Computed values

Crystal; System; Method; Result
Au; (001) film, about 10 Å thick, with Cu for the outermost Au; DFT-LDA; density of states within about 0.2 eV of the Fermi energy 0.302 states/eV per atom
L21 Co2MnGa; (110) surface, 6.0 Å slab; GGA-PBEsol; "density of states within about 0.2 eV of the Fermi energy 0.973 states/eV per atom; spin polarization around the Fermi energy 2.65 %; maximum spin magnetic moment on a single atom 3.082 μB"